FrCs2I3F6 in C2/m
functional: DD-RSH-CAM
calculated E_gap: 6.20 eV

VW in Pm3̄m, No. 221
functional: SCAN
calculated E_gap: 0.00 eV

SrSc2O4 in Ama2, -0.5% biaxial strain in the (010) plane
functional: rigid-ion Morse (force field)
total energy per atom referenced to zero strain: 0.224 meV atom⁻¹
direction-averaged in-plane stress σip (positive for tension): -0.395 GPa

PtIrNi₂Si₂ in P3m1, No. 156
functional: DFT (r2SCAN)
density: 11.76 g/cm3
mean distance to the closest neighbouring atom: 2.331 Å
lattice parameter a: 3.878 Å
c lattice constant: 6.078 Å
⟨d⟩ from the Ir site to its 10 NNs: 2.627 Å

CaAlYZn in P4mm, No. 99
functional: DFT-PBEsol
formation energy from the elements: -0.30 eV/atom

HgMg₅S₄Te₂ in R3, No. 146
functional: DFT-PBEsol
Debye temperature from elastic constants: 220.6 K

Mg2ZnO3 in Cmc21
functional: DFT-PBEsol
formation energy from the elements: -2.31 eV/atom

In₄AsP₃ in Cm, No. 8
functional: WC
remark: doubtful: it includes the strain energy of another functional's geometry
formation energy from the elements: -0.20 eV/atom

AlB2N3 in P3m1
functional: PET-OMat-S (machine-learned potential)
mean phonon thermal conductivity κph at a temperature of 300 K: 95.52 W/mK
κL (⊥ c, 300 K): 106.6 W/mK
c-axis lattice thermal conductivity at 300 K: 73.35 W/mK
isotropic average of the lattice thermal conductivity tensor at 300 K in the absence of isotopic disorder: 101.3 W/mK

MgScCu₂ in P4/mmm, No. 123
functional: HSE03
density of states within about 0.2 eV of the Fermi energy: 0.507 states/eV per atom
mean magnitude of the group velocity on the Fermi surface: 5.882 10⁵ m/s

SrAgPO4 in Cmcm
functional: Hartree-Fock
volume per atom: 14.9 A^3/atom

Ga₂GeSe in I4̄2d, No. 122, pressure: 8 GPa
functional: hybrid DFT (HSE06)
lattice parameter a: 5.547 Å
c lattice constant: 11.22 Å
density: 5.601 g/cm3
mean distance to the closest neighbouring atom: 2.384 Å
minimum first-shell coordination distance d_min of Se: 2.469 Å
maximum first-shell bond length around selenium: 2.469 Å

NaBC in P6₃/mmc, No. 194, (0001) in-plane biaxial strain of +3%, no out-of-plane cell relaxation
functional: DFT (r2SCAN)
frequency of the lowest Γ-point optical mode (negative values denote imaginary frequencies): 158.5 1/cm
one-third of the trace of the high-frequency dielectric tensor: 8.047
long-wavelength refractive index n∞ averaged over polarisation directions: 2.837

half-Heusler ZrRuTe
functional: revTPSS
calculated E_gap: 1.14 eV

Ba₂Rh in P3̄m1, No. 164, lattice fixed to that of Ba₂Au
functional: DFT (LDA)
calculated E_gap: 0.00 eV

Sb2Ga2PAs3 in Pmm2
functional: hybrid DFT (HSE06)
density of states within about 0.2 eV of the Fermi energy: 0.342 states/eV per atom

Sc2InYN4 in Cm
functional: DFT (r2SCAN)
formation energy from the elements: -1.56 eV/atom

Pt₂IBr₃ in P1, No. 1
functional: WC
calculated E_gap: 1.12 eV

Ca₂HfZrSbP₃ in Pm, No. 6, pressure: 4 GPa
functional: DFT (r2SCAN)
maximum first-shell bond length around hafnium: 2.847 Å
volumetric strain: -4.627 %

Ba2AlTaO6 in P4/mmm
functional: hybrid DFT (HSE06)
remark: doubtful: it includes the strain energy of another functional's geometry
formation energy from the elements: -3.10 eV/atom

KAgZn₃O₄ in Cm, No. 8
functional: MACE-MPA-0 (machine-learned potential)
GH: 23.00 GPa
Young's modulus (Voigt–Reuss–Hill average): 62.48 GPa
Poisson's ratio (Hill): 0.358
polycrystalline longitudinal sound velocity: 4.455 km s⁻¹
vt (polycrystal): 2.093 km s⁻¹
Debye temperature from elastic constants: 288.9 K

ZrAuAl in Amm2, No. 38
functional: hybrid DFT (HSE06)
calculated E_gap: 0.00 eV

Ga₂SeS₄ in C2/m, No. 12
functional: r²SCAN+D3(BJ)
density: 3.723 g/cm3
mean distance to the closest neighbouring atom: 2.287 Å
lattice parameter a: 11.94 Å
b: 3.617 Å
c lattice constant: 8.811 Å
β (conventional cell): 125.7 °

AlInWO₆ in P312, No. 149, (101̄0) biaxial strain, ε = +2%
functional: DFT (r2SCAN)
volume per atom: 10.8 A^3/atom